Computed values

formula	space group	case	theory	remark	result
orthorhombic Ga₆Mg₂Ba	Immm	substitutional In impurity at the Ga site (In_{Ga}) (3-fold site), on 1 of 24 sublattice sites	DFT (LDA)	-	near-Fermi-level density of states (DOS, window half-width ≈ 0.4 eV) 0.330 states/eV per atom
monoclinic Ta₂HfTe₆	C2/m	-	SOGGA	-	near-Fermi-level density of states (DOS, window half-width ≈ 0.4 eV) 0.530 states/eV per atom
hexagonal CrTa₂B₆	P6/mmm	substitutional Al impurity at the B site (Al_{B}) (site 1 of 2), on 1 of 24 sublattice sites	DFT-PBEsol	-	near-Fermi-level density of states (DOS, window half-width ≈ 0.4 eV) 0.397 states/eV per atom; spin polarization around the Fermi energy 27.35 %; total magnetic moment per cell 6.908 μB; largest atomic spin magnetic moment 1.669 μB
NaCl-type AmP	-	neutral P monovacancy (V_{P}), 32 atoms per supercell	DFT-r2SCAN	-	near-Fermi-level density of states (DOS, window half-width ≈ 0.4 eV) 2.034 states/eV per atom; spin polarization around the Fermi energy 98.16 %; total magnetic moment per cell 99 μB; largest atomic spin magnetic moment 6.038 μB
hexagonal Co₃Si	P6₃/mmc	substitutional Nb impurity at the Co site (Nb_{Co}), on 1 of 18 sublattice sites	DFT-HSE06	-	near-Fermi-level density of states (DOS, window half-width ≈ 0.4 eV) 0.458 states/eV per atom
tetragonal Sn₂Rh₂Sr	P4/nmm	neutral Rh monovacancy (V_{Rh}) (5-fold site), 30 atoms per supercell	DFT-PBEsol	-	near-Fermi-level density of states (DOS, window half-width ≈ 0.4 eV) 0.557 states/eV per atom
cubic AlNiRuNb	F-43m	substitutional Au impurity at the Ru site (Au_{Ru}), on 1 of 8 sublattice sites	DFT-PBEsol	-	near-Fermi-level density of states (DOS, window half-width ≈ 0.4 eV) 0.884 states/eV per atom
monoclinic Mo₂Ti₃C₅	C2/m	-	DFT-PBEsol	-	near-Fermi-level density of states (DOS, window half-width ≈ 0.4 eV) 0.373 states/eV per atom; shear modulus (VRH average) 215.4 GPa; Hill Young's modulus E_H 524.8 GPa; Γ-point frequency of the computational cell's topmost phonon branch 652.0 cm^-1; polycrystalline Poisson's ratio ν (Hill average) 0.218; longitudinal wave velocity of the polycrystalline aggregate 9.499 km/s
CrCoGe	P63/mmc	-	DFT-r2SCAN	-	near-Fermi-level density of states (DOS, window half-width ≈ 0.4 eV) 0.567 states/eV per atom; spin polarization around the Fermi energy 23.82 %; largest atomic spin magnetic moment 2.877 μB
4H-NbSe2	P-6m2	Zn substituting for Nb (site 1 of 3), 6.25% Zn	optB88-vdW	doubtful: the cells may differ in a second way, such as a distortion that only some of them made, so their differences needn't come from the stated change	near-Fermi-level density of states (DOS, window half-width ≈ 0.4 eV) 0.685 states/eV per atom
tetragonal AlIn₃Y₁₂	P4/mmm	substitutional Tl impurity at the In site (Tl_{In}) (site 2 of 2), on 1 of 6 sublattice sites	TM	-	near-Fermi-level density of states (DOS, window half-width ≈ 0.4 eV) 1.238 states/eV per atom
tetragonal Al₂Cu₂PtIrTi₂	P-4m2	neutral Pt monovacancy (V_{Pt}), 32 atoms per supercell	DFT-r2SCAN	-	near-Fermi-level density of states (DOS, window half-width ≈ 0.4 eV) 0.559 states/eV per atom
rhombohedral ZnSc₃Ca₃S₈	R-3m	-	r2SCAN+SOC	-	near-Fermi-level density of states (DOS, window half-width ≈ 0.4 eV) 0.225 states/eV per atom
orthorhombic Ni₅PtFe₆	Cmmm	neutral Fe monovacancy (V_{Fe}) (next to 4 Fe, 7 Ni and 1 Pt), 36 atoms per supercell	optPBE-vdW	-	near-Fermi-level density of states (DOS, window half-width ≈ 0.4 eV) 0.880 states/eV per atom; spin polarization around the Fermi energy -42.62 %; total magnetic moment per cell 56.01 μB; largest atomic spin magnetic moment 2.815 μB
tetragonal Ni₂HfSi₂	I4/mmm	-	DFT-HSE06	-	near-Fermi-level density of states (DOS, window half-width ≈ 0.4 eV) 0.368 states/eV per atom
tetragonal Pd₂YMg	P4/mmm	-	DFT-PBEsol	-	near-Fermi-level density of states (DOS, window half-width ≈ 0.4 eV) 0.419 states/eV per atom